DFT results

1. hexagonal LaMgTl (space group No. 189): r²SCAN density of states at the Fermi level with spin-orbit coupling 0.11 per eV per atom